DFT results

r²SCAN gives tetragonal Ce3PN5 in I4/mcm, No. 140 a formation energy of -1.54 eV/atom.

r²SCAN gives cubic ZnRuNiSc in F-43m, No. 216 a states at the Fermi level of 0.64 per eV per atom.

r²SCAN gives SrLa8Co4 in I4/m an elastic constant (C16) of -0.2 GPa.

r²SCAN gives cubic ZnAgPdZr in F-43m, No. 216 a mean Bader charge (Zr) of 1.68 e, a mean Bader charge (Pd) of -1.09 e, a mean Bader charge (Ag) of -0.69 e and a mean Bader charge (Zn) of 0.11 e.

r²SCAN gives monoclinic NpK2RbF6 in P21/c, No. 14 an electron mass (at 2° from the normal to the ab plane) of 0.57 m_e and an electron mass (across that direction) of 0.58 m_e.

r²SCAN gives monoclinic K4(H6TeO6)(P4O12)·2H2O in C2/c, No. 15 an electron density of states mass of 1.3 m_e, an effective density of conduction states at 300 K of 3.6e+19 per cm³, a distance to the next conduction band of 0.00 eV, a hole mass of 18 m_e, a hole density of states mass of 13 m_e and an effective density of valence states at 300 K of 1.2e+21 per cm³.

r²SCAN predicts that tetragonal Zn2Ni9Co in P4/mmm, No. 123 has a volume of 10.9 Å³/atom.

r2SCAN+rVV10 gives orthorhombic LaPb6O7Br in Cmcm, No. 63 a quadrupole coupling size (Br) of 25.7 MHz and a highest NQR line (Br) of 13.3 MHz.

r²SCAN gives orthorhombic Zn2AuZr in Cmcm, No. 63 a volume of 16.9 Å³/atom.

r²SCAN gives tetragonal GaAuTi2 in P4/mmm, No. 123 a formation energy of -0.51 eV/atom.

r²SCAN predicts that tetragonal GaAg4Mg5 in P4/mmm, No. 123 has a unscreened plasma energy of free electrons of 7.52 eV, a least unscreened plasma energy over polarisations of 7.14 eV, a lowest plasmon of 9.06 eV, a plasmonic quality −ε1/ε2 at 633 nm of 1.1, a sunlight absorbed by an opaque piece of 17 % and a daylight through a 10 nm film of 22 %.

r²SCAN gives monoclinic Co3MnAs4 in P2/m, No. 10 an elastic constant (C46) of -4.2 GPa.

r2SCAN+rVV10 predicts that KAuCl4 in P21/c has an electrons per atom (filled shells, K 3p) of 6.0, a band centre from the valence band top (filled shells, K 3p) of -11.46 eV, an electrons per atom (filled shells, Au 5d) of 9.0, a band centre from the valence band top (filled shells, Au 5d) of -3.67 eV, an electrons per atom (filled shells, Cl 3p) of 5.4 and a band centre from the valence band top (filled shells, Cl 3p) of -1.73 eV.

r2SCAN shifted to the HSE06 gap gives Pb3Zr2TiO9 in Cm a refractive index at long wavelengths of 2.32, an electronic permittivity of 5.39, a refractive index at 589 nm of 2.40, a birefringence at long wavelengths of 0.072, a birefringence at 589 nm of 0.087 and a Abbe number of 22.

r²SCAN predicts that Sr2Pt6BP in R-3m has a theoretical band gap of 0.00 eV.

r²SCAN gives cubic InPdRhHf in F-43m, No. 216 an electrons per atom (filled shells, Hf 5d) of 2.8, a band centre from the Fermi level (filled shells, Hf 5d) of -3.08 eV, an electrons per atom (filled shells, Rh 4d) of 8.4, a band centre from the Fermi level (filled shells, Rh 4d) of -2.70 eV, an electrons per atom (filled shells, Pd 4d) of 9.2 and a band centre from the Fermi level (filled shells, Pd 4d) of -3.86 eV.

r2SCAN+rVV10 predicts that triclinic C24H22CuN4O8 in P-1, No. 2 has an energy above hull of 179 meV/atom, a cohesive energy of 5.11 eV/atom and a density of 1.65 g/cm³.

r²SCAN predicts that tetragonal Ca12Sr in I4/mmm, No. 139 has a shear modulus of 7.5 GPa, a Young's modulus of 19.5 GPa, a Poisson ratio of 0.30, a density of 1.57 g/cm³, a hydrostatic bulk modulus of 16.0 GPa and a universal anisotropy index of 0.19.

r2SCAN+U+rVV10 gives trigonal NpMnI6 in P-31m, No. 162 a volume of 40.6 Å³/atom.

r²SCAN gives tetragonal MnCrNbTa in P4mm, No. 99 a magnetisation of 0.14 T and a spin polarisation at Fermi level of -47 %.

r²SCAN gives hexagonal Pb3La5P in P63/mcm, No. 193 a formation energy of -1.07 eV/atom.

r2SCAN+U+rVV10 gives trigonal VNpKCl6 in P-31c, No. 163 a sizes of spin moments (with spin-orbit coupling, Np) of 3.55 μB and a sizes of spin moments (with spin-orbit coupling, V) of 2.49 μB.

r2SCAN+rVV10 gives monoclinic HfHg2K2I6 in C2/m, No. 12 a mean Bader basin volume (K) of 23.6 Å³, a mean Bader basin volume (Hg) of 43.6 Å³, a mean Bader basin volume (Hf) of 14.2 Å³ and a mean Bader basin volume (I) of 50.1 Å³.

r²SCAN gives rhombohedral KSb2O4H2Te2 in R-3, No. 148 a volume of 19.2 Å³/atom.